Calculations on the (001) facet of TcKO$_3$ in No. 11 (d$_{slab}$ = 19.6 Å) with r2SCAN yield an ionization potential (IP) of 3.76 eV.
Calculations on the (11-20) facet of PbHgO$_3$ in No. 148 (d$_{slab}$ = 5.8 Å) with LDA yield an ionization potential (IP) of 7.11 eV.
With r2SCAN, we obtain for a film with its surfaces parallel to the (110) planes of BiCuCa (roughly 9 angstroms thick) an ionization potential (IP) of 3.28 eV.
With r²SCAN+D3(BJ)-ATM, we obtain for the (110) facet of ordered Sr$_{0.75}$Ca$_{0.25}$S in No. 123 (d$_{slab}$ = 11.8 Å) an ionization potential (IP) of 4.78 eV.
Calculations on the (010) facet of SrN$_6$ in No. 70 (d$_{slab}$ = 11.5 Å) with PBEsol yield an ionization potential (IP) of 5.66 eV.
Calculations on the (001) surface of BaAg4As2 in P42/mnm (4.3 Å film) with r2SCAN yield an ionization potential (IP) of 2.91 eV.
With HSE06, we obtain for the (010) surface of HgZn3Te4 in Cm (10.9 Å film) an ionization potential (IP) of 5.60 eV.
With r²SCAN+rVV10, we obtain for the (101) surface of BaBe2N2 in I4/mcm (7.0 Å film) an ionization potential (IP) of 3.35 eV.
Calculations on the (100) surface of Sr2FeReO6 in I4/m (8.3 Å film) with r2SCAN (remark: doubtful) yield an ionization potential (IP) of 4.09 eV.
With SCAN+rVV10, we obtain for a two-dimensional crystal of ZrBrCl (remark: doubtful) an ionization potential (IP) of 4.18 eV.
Calculations on the (100) facet of inverse perovskite Sr$_3$GeO in No. 62 (d$_{slab}$ = 10.6 Å) with r²SCAN+D3(BJ)-ATM yield an ionization potential (IP) of 1.88 eV.
Calculations on a two-dimensional crystal of zirconium disulfide with GAM yield an ionization potential (IP) of 6.58 eV.
With r2SCAN, we obtain for the (010) facet of Ga$_2$SSe$_2$ in No. 8 (d$_{slab}$ = 7.5 Å) an ionization potential (IP) of 6.26 eV.
With HSE06+D3, we obtain for a two-dimensional crystal of calcium iodide in No. 166 (2L) an ionization potential (IP) of 7.42 eV.
With r2SCAN, we obtain for the (11-20) facet of copper gallium telluride in No. 156 (d$_{slab}$ = 4.2 Å) an ionization potential (IP) of 5.26 eV.
With AM05, we obtain for the (11-20) facet of InCdPS in No. 160 (d$_{slab}$ = 6.2 Å) an ionization potential (IP) of 5.47 eV.